First-principles data

SiC (silicon carbide) (space group #186), (0001) 1SSF(3,1), polytype 4H, Zhdanov numbers along the outward normal of the Si face, compressed by 3% along the plane normal, with the work term for that constant stress
functional: PBEsol on r2SCAN geometries
electron potential-energy step across the fault, towards the cation face: -0.007 eV

InN (indium nitride) (space group #186), intrinsic I2 fault on the (0001) plane
functional: LDA on r2SCAN geometries
electron potential-energy step across the fault, towards the cation face: -0.167 eV